DFT results

low-cristobalite SiO₂(101) (single-silanol coverage: 4.9 nm⁻²), band of the O-H stretch of weakly hydrogen-bonded OH bonded to Si (the lower in wavenumber of 2 such; one mode per cell) at the reacting site before the step O-H* + HfCp(NMe2)3 → O-Hf(NMe2)3* + CpH, 1.6 nm² supercell / PBEsol (remark: not checked against measurements) / IIR per cell (E ⊥ surface) 15 km/mol